The neutral P vacancy (V(P)) in ScNiP in Pnma, no. 62 (P-rich) was studied in r2SCAN meta-GGA, where its unrelaxed E_form equals 4.58 eV and its ΔM_tot equals 0.0 Bohr magnetons. a K₂(OH)Br(100) slab in P2₁/m, no. 11 (top layer H, then Br) was studied in r2SCAN meta-GGA, where its mean of the two principal surface stresses (tension positive) equals 0.0 N/m. Si on B's site in BaAl(BO3)F2 in P-62c (in the growth that favours it most) was studied in r2SCAN with HSE06 band edges, where its formation energy at the VBM for charge state +1 equals -3.43 eV, its formation energy at the VBM for charge state 0 equals 2.99 eV, its formation energy at the VBM for charge state -1 equals 8.82 eV, its formation energy at the VBM for charge state -2 equals 16.68 eV and its formation energy at the VBM for charge state -3 equals 24.57 eV. A Sn-for-In substitution (Sn(In)) in AgInTeSe in Cc, no. 9 was studied in r2SCAN+rVV10 with HSE06 band edges, where its number of unpaired spins in charge state +1 equals 0.00 and its number of unpaired spins in charge state 0 equals 1. Within r2SCAN+rVV10, a self-localized hole in Cu₂CdSnTe₄ in I4̄2m, no. 121 (remark: no self-trapped carrier was found) is found to have a trapping energy of 0.00 eV. Within r2SCAN meta-GGA, the (21-30) surface of wurtzite BeO in P63mc (ending in BeO over BeO) is found to have a depth of empty surface states below the conduction band minimum of 1.78 eV and a mean of the two principal surface stresses (tension positive) of -0.8 N/m. a MnSn₄Te₅(100) slab in I4, no. 79 (top layer SnTe, then MnTe and, on the other side, top layer Sn, then Te) was studied in r2SCAN+rVV10, where its γ_avg equals 0.39 J/m² and its mean tensile surface stress τ (in-plane average) equals -0.2 N/m. O on P's site in In7AlP8 in F-43m (site 16e at 0.88 0.88 0.88) was studied in r2SCAN+rVV10 with HSE06 band edges, where its number of unpaired spins in charge state +1 equals 0.00, its number of unpaired spins in charge state 0 equals 1 and its number of unpaired spins in charge state -1 equals 0.00. The (100) facet of potassium hydride (KH) in Fm3̄m, no. 225 (top layer KH, then KH, from the bulk band edges) was studied in r2SCAN meta-GGA, where its CBM depth below vacuum equals 0.2 eV. Within r2SCAN+rVV10 with HSE06 band edges, Te vacancy in Ge2As2Te5 in P-3m1 (site 2d at 1/3 2/3 0.41, in the growth that favours it most) (remark: further charges may be stable) is found to have a formation energy at the VBM for charge state +2 of 0.64 eV, a formation energy at the VBM for charge state +1 of 0.69 eV and a formation energy at the VBM for charge state 0 of 1.04 eV. Within r2SCAN with HSE06 band edges, the Zn vacancy (V(Zn)) in ZnGaAlO₄ in Imma, no. 74 is found to have a number of unpaired spins in charge state -1 of 1 and a number of unpaired spins in charge state -2 of 0.00. The (001) surface of La2ZnIrO6 in P21/c (ending in La2O2 over 2 O and, on the other side, ending in 2 O over ZnIr) was studied in r2SCAN meta-GGA, where its γ_avg equals 1.45 J/m² and its mean tensile surface stress τ (in-plane average) equals 1.6 N/m. Within r2SCAN+U, the (0001) surface of NiPtO3 in R-3 (ending in Ni over 3 O) is found to have a theoretical band gap energy at the crystal face of 2.30 eV. Within r2SCAN meta-GGA, a B2 YAu(110) slab in Pm3̄m, no. 221 (top layer YAu, then YAu) is found to have an E_vac − EF of 3.3 eV. Al on C's site in 3C-SiC in F-43m was studied in HSE06 hybrid DFT (remark: further charges may be stable), where its emission FWHM at room temperature for hole capture in charge state -1 equals 0.41 eV. The (100) surface of MoRu6Al5 in Immm (ending in MoRu6Al5 over MoRu6Al5) was studied in r2SCAN meta-GGA, where its specific surface energy equals 2.5 J/m².